| crystal | space group | system | theory | remark | net magnetic moment [μB/atom] |
|---|---|---|---|---|---|
| Ni2Ge3O8 | C2/m | (110) face, 14.6 Å film | DFT-r2SCAN | - | 0.31 |
| Fe2Pt | - | (001) film, about 11 Å thick | DFT (LDA) | - | 1.94 |
| Fe2Al intermetallic | I41/amd | (001) face, 16.7 Å film | DFT-PBEsol | - | 1.37 |
| CrIr2Rh | I4/mmm | - | DFT (LDA) | - | 0.19 |
| manganese platinum silicide (MnPt7Si2) | I4/mmm | (100) face, 3.9 Å film | r²SCAN+rVV10 | not the ground state | 0.49 |
| Co2CuAl2 intermetallic | I4/mmm | (110) face, 6.0 Å film | vdW-DF2 | - | 0.45 |
| RhCo3Pt2 intermetallic | P-3m1 | - | DFT-r2SCAN | - | 1.21 |
| FeCo3 intermetallic | I4/mmm | (100) face, 7.0 Å film | DFT-PBEsol | - | 1.93 |
| FeGa2Al6 | P-62m | (10-10) surface, 12.1 Å film | DFT (LDA) | - | 0.05 |
| Ru2CoCu | P-6m2 | (11-20) surface, 5.2 Å film | DFT-PBEsol | - | 0.47 |
| Fe3Ga2 intermetallic | R-3m | (11-20) face, 8.1 Å film | DFT (LDA) | - | 1.24 |
| Ir12Co2Ru intermetallic | I4/m | - | DFT-r2SCAN | doubtful: two programs disagree under PBEsol | 0.30 |